DFT results

ωB97M-V/SMD//B3LYP-D4 with no outer waters run on [CrCl(OH)3(H2O)2]- (solvent: water), octahedral, quartet finished: intrinsic atomic orbital charge on Cr = 1.44 e, intrinsic atomic orbital charge on the Cl ligand = -0.74 e, mean intrinsic atomic orbital charge per hydroxide ligand = -0.64 e, mean intrinsic atomic orbital charge per water ligand = 0.11 e, intrinsic atomic orbital charge on the most positive H = 0.429 e, spin population on Cr = 2.90
r2SCAN run on La,W-codoped polar orthorhombic HfO2 (Pca2₁) with 12.5% La and 6.25% W on the cation sites, stress-free, one quasi-random Hf26La4W2O64 cell, single domain, axis 1 the long one and 3 along the polarization as counted from fluorite (remark: not checked against measurements) finished: piezoelectric constant e33 = -1.87 C/m², piezoelectric constant e31 = -2.87 C/m², piezoelectric constant e32 = -1.38 C/m², piezoelectric constant e15 = -0.40 C/m², piezoelectric constant e24 = 0.31 C/m²
optB88-vdW//r2SCAN+rVV10 run on amorphous SiO2 with 4.1 OH per nm², reaction Mo(CO)6 → Mo(CO)5* + CO at a full inhibitor layer of bis(dimethylamino)dimethylsilane (bound by SiMe2(NMe2)2 + H* → SiC4H12N* + C2H7N; 2.1 per nm²), 1.45 nm² cell (remark: not checked against measurements; one patch of a glass that a learned potential made; the slab has a lower form) finished: transition-state energy (relative to the separated reactants) = 0.79 eV, activation barrier (from the adsorbed state) = 1.56 eV, shift of the transition-state energy by the inhibitor (inhibited less uninhibited surface, each at its best site) = 0.65 eV, reaction energy (from the separated reactants to the adsorbed products) = 0.60 eV, reaction energy (from the separated reactants to the separated products) = 0.78 eV
HSE06 run on m-zirconia, substitutional sulfur on the oxygen site, on the O site with 3 Zr neighbours at a mean 2.09 Å, net spin 0 μB at charge +2 and 1 μB at charge +1 (remark: it has rearranged away from the named sites; one charge is never the lowest (negative U); the host also self-traps holes; such energies were too low in their lab check) finished: vertical emission energy if radiative (hole capture at charge +1) = 0.33 eV, vertical photoionization energy (hole release from charge +2) = 4.74 eV
ωB97M-V//ωB97X-D3(BJ) run on gaseous SiH(NSi2H6), name: (disilylamido)hydridosilicon finished: change in the cation's energy on relaxing from the neutral's geometry = -0.60 eV, change in the anion's energy on relaxing from the neutral's geometry = -0.25 eV
rev-vdW-DF2 run on van der Waals stack of 3 MoS2 monolayers in an AbA–CaC–AbA arrangement, sites lettered from the bottom, anions in capitals, in an applied vertical field D/ε0, positive upward, atoms held fixed (remark: not checked against measurements) finished: computed band gap at 2 V/nm = 0.992 eV
scalar-relativistic r2SCAN run on copper–rhodium neutral-atom pair in isolation, lowest electronic state found, classical scattering by the repulsive part of the potential, Rh striking Cu at rest, by laboratory energy (remark: not checked against measurements) finished: nuclear stopping cross section (at 262 eV) = 489 eV Å², nuclear stopping cross section (at 786 eV) = 936 eV Å², nuclear stopping cross section (at 2619 eV) = 1740 eV Å², nuclear stopping cross section (at 7858 eV) = 2870 eV Å²
B2GP-PLYP-D3(BJ)//ωB97X-D3(BJ) run on gaseous La(iPr-fmd)⁻, doublet, anion of: (N,N'-diisopropylformamidinato)lanthanum (remark: spin-contaminated) finished: electronic energy of the quartet relative to the doublet = 0.42 eV